DFT results

tetragonal Be2SeTe (P-4m2, no. 115) was studied in LDA, where its energy of mixing from BeTe and BeSe in the F-43m structure equals 38.44 meV/atom.
Within WC, cubic Be4SeTe3 (P-43m, no. 215) (remark: doubtful: it includes the strain energy of another functional's geometry) is found to have an energy of mixing from BeTe and BeSe in the F-43m structure of 26.04 meV/atom.